| formula | symmetry | system | method | remark | largest principal value of the r2SCAN+U BTE lattice thermal conductivity tensor at 300 K [W/(m·K)] | r2SCAN+U BTE mean phonon thermal conductivity at 300 K neglecting phonon-isotope scattering [W/(m·K)] | a-axis lattice thermal conductivity κ_lat at 300 K (r2SCAN+U, phonon BTE) [W/(m·K)] | κ_lat,b (300 K, BTE, r²SCAN+U) [W/(m·K)] | c-axis lattice thermal conductivity at 300 K from the Boltzmann transport equation with r2SCAN+U [W/(m·K)] |
|---|---|---|---|---|---|---|---|---|---|
| Gd3CuO6 | P-1 | temperature: 300 | r²SCAN+U | without scattering by spins | 4.01 | 3.55 | 3.71 | 3.92 | 3.04 |
| Cu2Mg(PO4)2 | P21/c | temperature: 300 | r²SCAN+U | without scattering by spins | 2.70 | 2.31 | 1.99 | 2.26 | 2.65 |
| LaMoO3 | Pnma | temperature: 300 | r²SCAN+U | without scattering by spins | 5.37 | 5.24 | 5.26 | 4.95 | 5.37 |
| CdMnSnO4 | P4_122 | temperature: 300 | r²SCAN+U | without scattering by spins | 7.92 | 7.51 | 7.21 | 7.21 | 7.92 |
| NiAsO3 | P-1 | temperature: 300 | r²SCAN+U | without scattering by spins | 8.13 | 6.08 | 6.82 | 4.90 | 6.76 |